Calculated properties

Within DFT (r2SCAN), an O atom (bonded to 2 In and 1 Ga; 3.39 Å from the defect) at an O vacancy (charge +2; the missing O was bonded to 2 In and 2 Zn; nearest metals In at 2.3 Å, In at 2.5 Å, Zn at 2.5 Å, Zn at 2.7 Å and Zn at 2.8 Å) in amorphous 5:1:3 indium-gallium-zinc oxide (remark: such values missed their lab check; a learned potential made the glass; includes a lasting rearrangement of the glass) is found to have a ¹⁷O quadrupolar coupling constant C_Q of 4.10 MHz and an asymmetry ηQ of the quadrupole coupling tensor of 0.63. an antiparallel bilayer of GaSe-type InS on ZrSe2 midway between AbC AccA and AbC BaaB stacking (sites lettered from the bottom, anions in capitals, strained to a common lattice) was studied in HSE06-D3(BJ) on r2SCAN+rVV10 geometries (remark: not checked against measurements; sensitive to the layer spacing, which this method didn't relax), where its energy relative to AbC AccA stacking equals 29.69 meV per unit cell. A beryllium interstitial defect in NbSi₂ (P6₂22, hexagonal) was studied in optB86b-vdW on r2SCAN geometries (remark: not checked against measurements), where its solution energy of Be relative to bulk Be equals 1.26 eV. An In atom (bonded to 6 O at 2.10 to 2.43 Å) in amorphous 3:2:1 indium-gallium-zinc oxide (defect-free, quenched sample 6) was studied in DFT (r2SCAN) (remark: such values missed their lab check, which had only other elements; a learned potential made the glass; the sign means little, as η is near 1), where its QCC C_Q for In-115 equals 226 MHz and its asymmetry ηQ of the quadrupole coupling tensor equals 0.90.